Computed values

DD-PBE0 on HSE06 geometries predicts that the carbon–hydrogen complex (C_{Si}–H_{i}) in Si (charge 0, spin 1/2, about C3v symmetry, nucleus: Si with 4 Si at 2.35 to 2.36 Å, 5.68 Å from the atom with the most spin, mean of 3 alike) has a net spin on the atom (in its Voronoi cell) of 0.021 electrons.

HSE06 on r²SCAN geometries gives a Zn atom (bonded to 4 O at 1.90 to 2.07 Å) in amorphous InGaZnO4 (cooled at 3 K/ps) (defect-free, quenched sample 4) (remark: such values missed their lab check; a learned potential made the glass) a quadrupole coupling C_Q of ⁶⁷Zn of -22.9 MHz.

DFT (r2SCAN) predicts that the boron–magnesium complex (B_{Si}–Mg_{Si}) in α-quartz SiO2 (P3221) (charge 0, C1 symmetry, atom: the defect's O, with 1 O and 1 Si as neighbours) has a single-atom (Einstein) wavenumber (stiffest axis, with all other atoms held) of 829 cm-1, a single-atom (Einstein) wavenumber (middle axis, with all other atoms held) of 601 cm-1 and a single-atom (Einstein) wavenumber (softest axis, with all other atoms held) of 225 cm-1.

r²SCAN+rVV10 predicts that one NH3 molecule in hydrogenated a-Si containing 10 atomic percent hydrogen (represented by H12Si108) (at one cell's bottleneck, in a ring of 10 Si atoms, centred 1.32 Å from the nearest atom of the undisturbed glass, closest contact H to H 1.62 Å, at the transition state) (remark: a learned potential made the glass; for the intact gas, which may also react with the glass; a lower path may be missing) has a harmonic wavenumber of the guest with the glass held still (7th highest mode) of 700 cm-1, a harmonic wavenumber of the guest with the glass held still (8th highest mode) of 450 cm-1, a harmonic wavenumber of the guest with the glass held still (9th highest mode) of 380 cm-1, a harmonic wavenumber of the guest with the glass held still (10th highest mode) of 350 cm-1 and a harmonic wavenumber of the guest with the glass held still (11th highest mode) of 310 cm-1.

r²SCAN+rVV10 predicts that Gd-substituted AlN in the layered hexagonal phase, kept flat, with Gd at 8.33% cation-site occupancy (film constrained in plane to the (0001) net of the wurtzite phase, equibiaxial strain 0%, alloy modeled by one Al44Gd4N48 SQS) has a mean Bader charge of Al of 2.52 e, a mean Bader charge of Gd of 1.83 e and a mean Bader charge of N of -2.46 e.

DD-PBE0 on r²SCAN+rVV10 geometries gives TiO2 (rutile) ((100) film clamped to the lattice of RhO2, space group Pnn2) (remark: not checked against measurements) a calculated band gap of 3.17 eV.

HSE06 (relaxed in HSE06) predicts that the O-site N dopant in a-Ga2O3 (site: O, original bonds: O–Ga 1.84 Å, O–Ga 1.84 Å, O–Ga 1.91 Å) (remark: a learned potential made the glass; not checked against measurements, and a related check on crystals missed; one site in one model; may include the glass's own relaxation) has an effective correlation energy U of 0.81 eV.

harmonic transition-state theory on RPBE//rev-vdW-DF2 gives CH3CH2C(O)CHCHCCHCH* + O* → CH3CH2C(O)CCHCCHCH* + OH* on Mo(110) a log10 of the forward rate constant in s⁻¹ (200 °C, per site at unit coverages) of -1.3, a log10 of the forward rate constant in s⁻¹ (300 °C, per site at unit coverages) of 1.3, a log10 of the forward rate constant in s⁻¹ (400 °C, per site at unit coverages) of 3.1 and a log10 of the backward rate constant in s⁻¹ (300 °C, per site at unit coverages) of 5.9.

optB88-vdW//rev-vdW-DF2 gives the (CH3)2NNH2/Ru(0001) adsorption system (remark: the same calculation in rev-vdW-DF2 missed its lab check on binding energies) a harmonic free energy of adsorption at 10 Pa (200 °C) of -0.43 eV, a harmonic free energy of adsorption at 10 Pa (300 °C) of -0.15 eV and a harmonic free energy of adsorption at 10 Pa (400 °C) of 0.12 eV.

rev-vdW-DF2 on r²SCAN+rVV10 geometries gives one Ni atom on free-standing pristine monolayer 1T-PtSe2 (remark: the same calculation in r2SCAN+rVV10 missed its lab check) a binding energy (at its deepest site, against the free atom, positive if bound) of 2.85 eV.

DD-PBE0 on HSE06 geometries predicts that the boron–vacancy complex (B_{Si}–V_{Si}) in zincblende Si0.5Ge0.5 (an ordered alloy, charge 0, spin 1/2, about Cs symmetry, nucleus: Si with 4 Ge at 2.41 Å, 6.1 Å from the atom with the most spin) (remark: the isotropic part lacks core polarization) has an isotropic ²⁹Si hyperfine coupling a of -10.4 MHz and an axial ²⁹Si hyperfine coupling b (A∥ = a + 2b) of -1.71 MHz.

r²SCAN+rVV10 gives a Si atom (bonded to 4 F, and to Ni of the surface) of intact adsorbed SiF4 on bare, unpassivated (110) NiAl (surface coverage 1.08 nm⁻²) (remark: partly dissociated, with a bond stretched by over 18%) a shortest bond length Si-F of 1.59 Å, a longest bond length Si-F of 1.93 Å, a bond length Si-Ni (to the surface) of 2.20 Å and a height above the adsorbate-free surface's top heavy atom of 2.0 Å.

RPBE gives C54 TiGe2 (lattice parameters ordered a < b < c) (remark: not checked against measurements) an electron-phonon coupling constant λ of 0.306, a transport electron-phonon coupling constant λ_tr (along a) of 0.308, a transport electron-phonon coupling constant λ_tr (along b) of 0.348, a transport electron-phonon coupling constant λ_tr (along c) of 0.295 and a logarithmic average phonon energy ω_log of 19.0 meV.

LAK + Landauer transport gives W at the Σ3(111)[1-10] coherent twin boundary in fcc Cu (taking the place of copper atoms, 1.51 solute atoms per square nanometre) (remark: the same calculation in r2SCAN missed its lab check on pure metals' clean boundaries; the solute hardly binds there; the solute's site lies off the boundary plane; may not be converged) a specific resistance added to the clean boundary's of 0.487 fΩ m², a specific resistance of 0.512 fΩ m², a mean electron reflection probability of 36.4 % and a Landauer conductance per area of 0.7095 ×10¹⁵ S/m².

r²SCAN-D4//ωB97X-D3(BJ) gives the ion-pair process e⁻ + Ge(SiH3)3 → [Ge(SiH3)2]⁻ + [SiH3]⁺ + e⁻ (gas phase) (remark: not checked against measurements) a thermochemical threshold energy at 0 K of 8.59 eV.

r²SCAN+rVV10 on r²SCAN geometries gives the recoil ejection of OH from the surface of hydroxylated monoclinic HfO2(-111), with 2.3 terminal OH and 2.3 bridging OH per nm² (whole OH group kicked along the outward surface normal, 1 O–Hf bond to the surface, group's O atom 0.57 Å below the topmost atom, 1.31 nm² cell, 0 K) (remark: not checked against measurements) a frozen-atom removal energy (to take neutral OH far away with every atom frozen) of 6.04 eV.